Computed values

According to HSE06, a carbon substitutional on nitrogen neighboring a gallium substitutional on aluminum in aluminium nitride (charge +1, spin 1, about C1 symmetry, nucleus: Al with 3 N at 1.85 to 1.86 Å and 1 C at 2.09 Å, 2.09 Å from the atom with the most spin) (remark: the isotropic part lacks core polarization) has a principal ²⁷Al hyperfine value (smallest in size) of 11.9 MHz, a principal ²⁷Al hyperfine value (middle in size) of -13.3 MHz and a principal ²⁷Al hyperfine value (largest in size) of -13.5 MHz.
At the HSE06 level, a chlorine substitutional on oxygen neighboring a lanthanum substitutional on aluminum in corundum (aluminum(III) oxide) (charge 0, spin 1/2, about C1 symmetry, nucleus: Al with 6 O at 1.85 to 2.11 Å, 2.95 Å from the atom with the most spin) (remark: this charge is never the stable one; the isotropic part lacks core polarization) shows a principal ²⁷Al hyperfine value (smallest in size) of 527 MHz, a principal ²⁷Al hyperfine value (middle in size) of 529 MHz and a principal ²⁷Al hyperfine value (largest in size) of 574 MHz.